DFT results

Crystal, System, Theory, Remark, "EB(Ru 3d5/2) (EF = 0, calibrated to one experimental line) [eV]", Ru 3d5/2 BE shift from the substrate signal [eV]
1 ML H(fcc)/Ru(0001), "surface Ru atom (bonded to 3 H and 9 Ru, and to Si of the adsorbate; 0.2 Å above the adsorbate-free surface's top heavy atom) beside intact adsorbed SiH2, coverage 0.99 per nm²", RPBE ΔSCF on r²SCAN+rVV10 geometries, "its lab check passed, but had no case like this; a bond of the surface opens", 280.02, 0.03